First-principles data

With HSE06, we obtain for Sc4Ga2AlBN8 (space group P1) (remark: doubtful: it includes the strain energy of another functional's geometry) an excess enthalpy over a mechanical mixture of Cm Sc2GaAlN4 and Cm Sc2GaBN4 of 59.09 meV per atom. With HSE06, we obtain for neutral V_Cu (site 2 of 2) in RhCu2In (space group I-4m2) (32-atom cell) an average DOS within approximately ±0.4 eV of the Fermi level of 0.268 states/eV per atom. Calculations on V2CrW (space group Imm2) with r2SCAN yield a density ρ of 10.44 g/cm3, a mean nearest-neighbour distance of 2.563 angstrom, an average distance from V to its 8 nearest neighbors of 2.604 angstrom and an average distance from Cr to its 8 nearest neighbors of 2.572 angstrom. Calculations on TiMo3S6Te2 (space group P1) with HSE06+D3(BJ) yield an average DOS within approximately ±0.4 eV of the Fermi level of 0.241 states/eV per atom. Calculations on Ge substituting for Fe in tetragonal Fe2B (space group I4/mcm) (1 in 16) with r2SCAN+rVV10 yield an average DOS within approximately ±0.4 eV of the Fermi level of 0.485 states/eV per atom, a spin polarization ratio near the Fermi energy of -44.22 %, a net spin magnetization integrated over the cell of 33.09 μB and a largest on-site spin moment of 2.541 μB. Calculations on a (010)-oriented film of KLi2Sb (about 14 Å thick (on the ordered crystal's own axes), with In for the outermost Li) with TM yield an EA of 3.44 eV. Calculations on the (100) surface of CaPdNiP2 (space group I-4m2) (8.0 Å film) with PBEsol yield an E_surf of 1.17 J/m2. With HSE06+D3(BJ), we obtain for a sheet of Sb2Te5 (space group C2/m) (1 layer) a computed lowest direct band-gap energy E_dir of 1.531 eV.